With rev-vdW-DF2//r2SCAN+rVV10, we obtain for the reaction [C7H7N]H* + Ru(EtCp)2 → [C7H7N]Ru(EtCp)* + EtCpH (Ru(EtCp)2 = bis(ethylcyclopentadienyl)ruthenium) at a full inhibitor layer of p-toluidine (bound by toluidine → C7H8N* + ½ H2; 4.0 per nm²), less one molecule per cell, on bare Cu(111) surface (1.48 nm² of surface per supercell) (remark: not checked against measurements) a reaction energy (from the separated reactants to the separated products) of 0.05 eV.
With rev-vdW-DF2//r2SCAN+rVV10, we obtain for the reaction [C4H9S]* + TiBr4 → Br* + [C4H9S]TiBr3 at a full inhibitor layer of butanethiol (bound by BuSH → C4H9S* + ½ H2; 5.6 per nm²), less one molecule per cell, on bare TiN(100) surface (1.78 nm² of surface per supercell) (remark: not checked against measurements; other bonds change too; the reference layer relaxed to a lower form) a reaction energy (from the separated reactants to the separated products) of 0.94 eV.
With HSE06-D3(BJ)//r2SCAN+rVV10, we obtain for the reaction O-H* + Hf(NMe2)4 → O-Hf(NMe2)3* + HNMe2 (Hf(NMe2)4 = tetrakis(dimethylamido)hafnium) at a full inhibitor layer of 1-octanethiol (bound by OctSH + OH* → C8H17S* + H2O; 4.2 per nm²), less one molecule per cell, on a-HfO2 with a surface OH coverage of 6.7 per nm² (1.19 nm² of surface per supercell) (remark: not checked against measurements; a surface atom is drawn up, over an unknown barrier; one patch of a glass that a learned potential made) a reaction energy (from the separated reactants to the adsorbed products) of 0.47 eV.
With optB88-vdW//r2SCAN+rVV10, we obtain for the reaction TiI4 → TiI3* + I* at a full inhibitor layer of aniline (bound by aniline → C6H6N* + ½ H2; 1.9 per nm²) on bare Ru(0001) surface (1.57 nm² of surface per supercell) (remark: not checked against measurements; other bonds change too; the inhibitors move aside, over an unknown barrier) a reaction energy (from the separated reactants to the adsorbed products) of -4.25 eV.
Calculations on the reaction C9H13O3Si* + H2 → SiPh(OMe)3 + H* at a full inhibitor layer of trimethoxy(phenyl)silane (bound by SiPh(OMe)3 → SiC9H13O3* + ½ H2; 1.3 per nm²) on bare Mo(110) surface (1.54 nm² of surface per supercell) with RPBE//r2SCAN+rVV10 (remark: r2SCAN+rVV10 missed its lab check on layers' densities and losses) yield a reaction energy (from the separated reactants to the adsorbed products) of -0.78 eV, a reaction energy (from the separated reactants to the separated products) of -0.37 eV and a desorption energy of the gaseous product of 0.42 eV.
Calculations on the reaction MoH2(C5H5)* + H2 → MoH3* + CpH on methylated amorphous SiO2 (a model of SiOCH), with 2.8 Si-CH3 and 1.4 OH per nm², carrying the product of O-H* + MoCp2H2 → O-MoH2(C5H5)* + CpH (1.45 nm² of surface per supercell) with HSE06-D3(BJ)//r2SCAN+rVV10 (remark: not checked against measurements; one patch of a glass that a learned potential made; the slab may have a lower form) yield a reaction energy (from the separated reactants to the separated products) of 2.86 eV.
With HSE06-D3(BJ)//r2SCAN+rVV10, we obtain for the reaction C6H6N* + H2 → aniline + H* at a full inhibitor layer of aniline (bound by aniline + OH* → C6H6N* + H2O; 2.7 per nm²) on amorphous MoO3 with 4.1 OH per nm² (a model of molybdenum's native oxide) (1.46 nm² cell) (remark: r2SCAN+rVV10 missed its lab check on layers' densities and losses; a structure isn't fully relaxed; one patch of a glass that a learned potential made) a reaction energy (from the separated reactants to the separated products) of 1.04 eV and a desorption energy of the gaseous product of 0.67 eV.
Calculations on the reaction HfCl4 → HfCl3* + Cl* at a full inhibitor layer of phenol (bound by phenol → C6H5O* + ½ H2; 2.7 per nm²) on bare W(110) (1.48 nm² cell) with r2SCAN+rVV10 (remark: not checked against measurements) yield a reaction energy (from the separated reactants to the adsorbed products) of -1.43 eV.